First-principles data

Ta6NbCo6 (R-3m) was studied in MACE-MPA-0 (machine-learned potential) (remark: without LO-TO splitting), where its highest-frequency Γ mode without LO–TO splitting equals 280 cm-1.

Within r2SCAN meta-GGA, a neutral Ni antisite on the Co site in RuCoNi2Al4 (#123) (32 atoms per supercell) is found to have an average displacement of first-nearest-neighbor atoms away from the defect site of 0.013 Å and a max. displacement of host atoms of 0.022 Å.

Within BLYP, the (11-20) surface of Pt2Zn4AlSi (#187) (4.2 Å thick layer) (remark: doubtful: it includes the strain energy of another functional's geometry) is found to have a surface energy γ of 0.82 J/m^2.

The (10-10) surface of Ni2CuIn2 (P-3m1) (10.7 Å film) was studied in r2SCAN meta-GGA, where its mean nearest-neighbor separation equals 2.496 Å, its film thickness t from the outermost nuclear positions equals 9.617 Å and its shortest interatomic contact equals 2.412 Å.

Within DFT (PBEsol), the (10-10) surface of δ-Pd2Al3 (14.6 Å thick layer) is found to have a work function of 4.59 eV.

The (11-20) surface of Zr2C (#166) (6.6 Å thick layer) was studied in r²SCAN+rVV10, where its work function equals 3.14 eV.

A neutral Li antisite on the Ru site in LiCa2RuO6 (#14) (40 atoms per supercell, pure elements as reference) was studied in MACE-MPA-0 (machine-learned potential), where its E_f equals 6.48 eV.

Within HSE06 hybrid DFT, the (001) surface of YAgSe2 (#113) (4.3 Å thick layer) is found to have an E_vac − E_VBM of 6.47 eV.

Within DFT (PBEsol), a neutral O interstitial in Cd5Zn3S7Te (Cm) (32-atom cell) is found to have a theoretical largest spacing between adjacent energy levels near the Fermi level of 1.045 eV and a theoretical energy of the lowest unoccupied state relative to the highest occupied state of 1.045 eV.

Within DFT (PBEsol), an As substitutional on Ni in delta-Al3Ni2 (#164) (sublattice concentration 1/18) is found to have a density of states within about 0.4 eV of the Fermi energy of 0.249 states/eV per atom.

A Ge substitutional on Bi in Bi6O8S (#148) (8.33% Ge doping) was studied in HSE06 hybrid DFT, where its theoretical largest spacing between adjacent energy levels near the Fermi level equals 2.540 eV and its theoretical energy of the lowest unoccupied state relative to the highest occupied state equals 0.000 eV.

A Ru substitutional on Rh in Nb2Mn3Rh (#194) (sublattice concentration 1/6) was studied in DFT-LDA, where its density of states within about 0.4 eV of the Fermi energy equals 1.137 states/eV per atom.

Within DFT (PBEsol), Sc4Sb3Te (Cmmm) is found to have a density of states within about 0.4 eV of the Fermi energy of 0.344 states/eV per atom.

Within vdW-DF-cx, Ni7PdSe8 (P-3m1) (remark: doubtful: it includes the strain energy of another functional's geometry) is found to have an enthalpy of formation of -0.14 eV atom⁻¹.

Within r2SCAN meta-GGA, the (11-20) surface of CsReF6 (R-3) (8.0 Å film) is found to have an E_vac − E_VBM of 6.09 eV.

Y3Sc3In2N8 (#10) was studied in DFT-LDA (remark: doubtful: it includes the strain energy of another functional's geometry), where its enthalpy of formation equals -1.59 eV atom⁻¹.

Mn2Fe2CoPd2Ni (#69) was studied in HSE06 hybrid DFT (remark: doubtful: it includes the strain energy of another functional's geometry), where its enthalpy of formation equals -0.23 eV atom⁻¹.

Mn substituting for Sc (site 2 of 3) in Sc3InN4 (Pmmn) (1 in 12) was studied in r2SCAN meta-GGA, where its theoretical energy of the lowest unoccupied state relative to the highest occupied state equals 0.156 eV.

Within DFT-LDA, an I substitutional on Te in NaCl-type GaTe (sublattice concentration 1/16) is found to have a density of states within about 0.4 eV of the Fermi energy of 0.387 states/eV per atom.

Within HSE06 hybrid DFT, the (10-10) surface of Pd4Cu3Ga2 (P-3m1) (7.2 Å film) is found to have a work function of 4.36 eV.

Within HSE06 hybrid DFT, the (010) surface of MgHg2S3 (Imm2) (6.1 Å film) is found to have a surface energy γ of 0.26 J/m^2.

An Ag substitutional on Mg in half-Heusler MgCuSb (25% Ag doping) was studied in SCAN, where its density of states within about 0.4 eV of the Fermi energy equals 0.209 states/eV per atom.

The (0001) surface of WCuAl (#151) (10.6 Å thick layer) was studied in EAM (force field), where its surface energy γ equals 1.53 J/m^2.

Within HSE06 hybrid DFT, AlIn2Si3C3N3 (P31m) is found to have a volume per atom of 11.7 Å^3/atom.

Within HSE06 hybrid DFT, a Cd substitutional on Sc in YSc2Al3N6 (#164) (sublattice concentration 1/8) (remark: doubtful: the moment doesn't fit the electron count, so bands are partly filled on this k-mesh) is found to have a theoretical largest spacing between adjacent energy levels near the Fermi level of 1.058 eV, a theoretical energy of the lowest unoccupied state relative to the highest occupied state of 0.000 eV, a total magnetization of the cell of 0.500 Bohr magnetons and a maximum local spin moment of 0.080 Bohr magnetons.

La2InBi5 (Cmmm) was studied in HSE06 hybrid DFT, where its density of states within about 0.4 eV of the Fermi energy equals 0.495 states/eV per atom.

The (110) surface of MgTm (#221) (5.4 Å thick layer) was studied in r2SCAN meta-GGA, where its density of states within about 0.2 eV of the Fermi energy equals 1.898 states/eV per atom, its electron spin polarization in an energy window around EF equals -62.28 % and its maximum local spin moment equals 1.451 Bohr magnetons.

Within HSE06 hybrid DFT, a Ge substitutional on C (site 1 of 8) in W2MoSi5C8 (#160) (4.17% Ge doping) (remark: doubtful: the cells may differ in a second way, such as a distortion that only some of them made, so their differences needn't come from the stated change) is found to have a density of states within about 0.4 eV of the Fermi energy of 0.224 states/eV per atom.

Within PET-OMat-S (machine-learned potential), Ag substituting for Pd in KNaPdSe2 (Cmc21) (1 in 6) is found to have an energy of substitution of 0.87 eV.

A Ge substitutional on As (site 2 of 2) in In7P3As4 (#146) (sublattice concentration 1/8) was studied in DFT (PBEsol) (remark: doubtful), where its energy of substitution equals 1.19 eV.

K2HgTe2 (#12) was studied in SG4, where its theoretical band gap equals 1.50 eV.

Ti6Cu4In5Pb (#38) was studied in DFT (PBEsol) (remark: doubtful: the cell and its end members may not have kept one structure), where its mixing energy relative to Ti3Cu2In3 and Ti3Cu2Pb3 in the P-62m structure equals -7.280 meV/atom.